{"compound": "hydroxylated (101) surface of α-cristobalite SiO2, 4.9 OH nm⁻², all single silanols", "system": "reaction O-HfCl3* + H2O → O-HfCl2(OH)* + HCl (co-reactant's ligand exchange; following O-H* + HfCl4 → O-HfCl3* + HCl; the grafted Hf is bonded to one O and one OH of the surface), 1.63 nm² cell", "method": "r²SCAN+rVV10", "H-Cl distance at the transition state (a bond that the reaction forms) [Å]": 1.30, "Hf-O distance at the transition state (a bond that the reaction forms) [Å]": 1.94, "O-H distance at the transition state (a bond that the reaction breaks) [Å]": 2.08, "Hf-Cl distance at the transition state (a bond that the reaction breaks) [Å]": 2.97, "lower bound on the transition state's imaginary frequency [cm-1]": 78}
{"compound": "Si(100)-2×1 slab with one OH on every dimer atom on one side of the row and one H on every dimer atom on the other", "system": "reaction O-H* + ZrCl4 → O-ZrCl3* + HCl (first ligand exchange), 1.18 nm² cell", "method": "r²SCAN+rVV10", "H-Cl distance at the transition state (a bond that the reaction forms) [Å]": 1.35, "Zr-O distance at the transition state (a bond that the reaction forms) [Å]": 2.06, "O-H distance at the transition state (a bond that the reaction breaks) [Å]": 1.62, "Zr-Cl distance at the transition state (a bond that the reaction breaks) [Å]": 2.78}